Calculated properties

ωB97M-V without VV10//ωB97X-D3(BJ) run on gaseous TaCl2I, name: dichloroiodotantalum (remark: not checked against measurements; a ground state's spin is unsure) finished: mean static electronic polarizability = 16.2 Å³
ωB97M-V without VV10//ωB97X-D3(BJ) run on gaseous Ni(CO)3(PH3), name: tricarbonyl(phosphine)nickel (remark: not checked against measurements) finished: mean static electronic polarizability = 15.1 Å³
ωB97M-V without VV10//ωB97X-D3(BJ) run on gaseous MoMeCl2, name: dichloro(methyl)molybdenum (remark: not checked against measurements) finished: mean static electronic polarizability = 12.6 Å³
ωB97M-V without VV10//ωB97X-D3(BJ) run on gaseous Al(NEt2), name: (diethylamido)aluminium (remark: not checked against measurements) finished: mean static electronic polarizability = 15.0 Å³
ωB97M-V without VV10//ωB97X-D3(BJ) run on gaseous AlMeCl, name: chloro(methyl)aluminium (remark: not checked against measurements) finished: mean static electronic polarizability = 9.68 Å³
ωB97M-V without VV10//ωB97X-D3(BJ) run on gaseous HfCp(NMe2)3, name: (cyclopentadienyl)tris(dimethylamido)hafnium (remark: not checked against measurements) finished: mean static electronic polarizability = 29.2 Å³
ωB97M-V without VV10//ωB97X-D3(BJ) run on gaseous SnMe3(NHtBu), name: (tert-butylamido)trimethyltin (remark: not checked against measurements) finished: mean static electronic polarizability = 20.3 Å³
ωB97M-V without VV10//ωB97X-D3(BJ) run on gaseous IF4, name: iodine tetrafluoride (remark: not checked against measurements) finished: mean static electronic polarizability = 6.39 Å³
ωB97M-V without VV10//ωB97X-D3(BJ) run on gaseous TaCl4I, name: tetrachloroiodotantalum (remark: not checked against measurements) finished: mean static electronic polarizability = 20.4 Å³
ωB97M-V without VV10//ωB97X-D3(BJ) run on gaseous Rh(OAc)2, name: bis(acetato)rhodium (remark: not checked against measurements) finished: mean static electronic polarizability = 13.8 Å³
ωB97M-V without VV10//ωB97X-D3(BJ) run on gaseous ZnMe(OEt), name: ethoxo(methyl)zinc (remark: not checked against measurements) finished: mean static electronic polarizability = 10.1 Å³
ωB97M-V without VV10//ωB97X-D3(BJ) run on gaseous ReBr2, name: rhenium dibromide (remark: not checked against measurements) finished: mean static electronic polarizability = 12.8 Å³
ωB97M-V without VV10//ωB97X-D3(BJ) run on gaseous Hf(OMe)4, name: tetramethoxohafnium (remark: not checked against measurements) finished: mean static electronic polarizability = 16.7 Å³
ωB97M-V without VV10//ωB97X-D3(BJ) run on gaseous ReOBr, name: bromooxorhenium (remark: not checked against measurements) finished: mean static electronic polarizability = 10.3 Å³
ωB97M-V without VV10//ωB97X-D3(BJ) run on gaseous InH(NMe3), name: hydrido(trimethylamine)indium (remark: not checked against measurements) finished: mean static electronic polarizability = 15.6 Å³
ωB97M-V without VV10//ωB97X-D3(BJ) run on gaseous ScI, name: scandium monoiodide (remark: not checked against measurements; a ground state's spin is unsure) finished: mean static electronic polarizability = 20.9 Å³
ωB97M-V without VV10//ωB97X-D3(BJ) run on gaseous BMe3(NMe3), name: trimethyl(trimethylamine)boron (remark: not checked against measurements) finished: mean static electronic polarizability = 15.1 Å³
ωB97M-V without VV10//ωB97X-D3(BJ) run on gaseous GaMe2(CF3), name: dimethyl(trifluoromethyl)gallium (remark: not checked against measurements) finished: mean static electronic polarizability = 10.3 Å³
ωB97M-V without VV10//ωB97X-D3(BJ) run on gaseous GaCl2(NEt2), name: dichloro(diethylamido)gallium (remark: not checked against measurements) finished: mean static electronic polarizability = 17.0 Å³
ωB97M-V without VV10//ωB97X-D3(BJ) run on gaseous Mo(Me-amd)2, name: bis(N,N'-dimethylacetamidinato)molybdenum (remark: not checked against measurements) finished: mean static electronic polarizability = 26.4 Å³
ωB97M-V without VV10//ωB97X-D3(BJ) run on gaseous SiCl3(NEtMe), name: trichloro(ethylmethylamino)silane (remark: not checked against measurements) finished: mean static electronic polarizability = 16.2 Å³
ωB97M-V without VV10//ωB97X-D3(BJ) run on gaseous MoCp2F2, name: bis(cyclopentadienyl)difluoromolybdenum (remark: not checked against measurements) finished: mean static electronic polarizability = 20.5 Å³
ωB97M-V without VV10//ωB97X-D3(BJ) run on gaseous RuFCl3, name: trichlorofluororuthenium (remark: not checked against measurements; a ground state's spin is unsure) finished: mean static electronic polarizability = 12.9 Å³
ωB97M-V without VV10//ωB97X-D3(BJ) run on gaseous ReO2(NH2), name: amidodioxorhenium (remark: not checked against measurements) finished: mean static electronic polarizability = 8.03 Å³